formula  case  functional  remark  ω_harm (intensity-weighted mean) [cm-1]
Q³ α-cristobalite SiO2(101) surface (4.9 SiOH nm⁻²)  band of the O-H stretch of OH bonded to La (2 modes per cell) at the reacting site before the step La-O-H* + Hf(NMe2)4 → La-O-Hf(NMe2)3* + HNMe2 (earlier: LaCp3 binds at O-H and loses Cp as CpH, then H2O replaces the grafted group's Cp with OH, releasing CpH (twice)), 1.6 nm² cell  rev-vdW-DF2  such values missed their lab check in r2SCAN+rVV10; other bonds also changed, which the equation doesn't show  3739